We ran rev-vdW-DF2 on the band of the symmetric Mo-Cl stretch of Cl bonded to Mo (mixed with the Mo-S stretch of SH bonded to Mo; one mode per cell) at the reacting site after the step O-MoCl4* + H2S → O-MoCl3(SH)* + HCl (earlier: MoCl5 binds at O-H and loses Cl as HCl) on α-cristobalite SiO₂(101) surface with 4.9 single silanol groups per nm² (A_cell = 1.6 nm²) (remark: the product may have lower forms) and found that its mean bond distance of the stretching bonds is 2.272 angstrom. When the dissociation of adsorbed RuH(PF₃)₂ into adsorbed RuH(PF₃) and PF₃ on the Ru/Si-terminated (110) surface of CsCl-structured RuSi bearing 12.3 Si atoms per nm² (lateral cell area: 0.97 nm²) is calculated with RPBE//rev-vdW-DF2 (remark: the surface itself rearranges), the transition-state energy relative to the adsorbed reactant is 1.06 eV, the activation barrier for the back reaction starting from separately adsorbed products is 0.59 eV and the change in transition-state energy from the clean surface, with both energies relative to the gas is -0.51 eV. When Ge on Al's site next to Y on Al's site in wurtzite AlN (space group P63mc) (charge 0, spin 1/2, about C1 symmetry, nucleus: N with 3 Al at 1.87 to 1.92 Å and 1 Ge at 1.95 Å, 1.95 Å from the atom with the most spin) is calculated with DD-PBE0 on HSE06 geometries (remark: this charge is never the stable one), the isotropic ¹⁴N hfcc is 62.9 MHz, the axial part b of the ¹⁴N hyperfine interaction (A∥ = a_iso + 2b) is 5.60 MHz, the ¹⁴N nuclear quadrupole coupling constant is 1.63 MHz and the Voronoi atomic spin population ρ is 0.127 electrons. We ran one-shot HSE06 on r²SCAN+rVV10 orbitals and geometries on a slab model of the tetragonal Hf₀.₅Zr₀.₅O₂ (110) surface (P42/nmc, free-standing, 12 cation layers) (Miller indices referred to a 3.6 × 3.6 × 5.2 Å cell, alternating Hf and Zr planes, clean surface) (remark: this method missed its lab check; it may have no barrier to the lower form; only metastable; the k-mesh can miss a band edge) and found that its ionisation energy from the bulk band edge (mean of both faces) is 8.66 eV.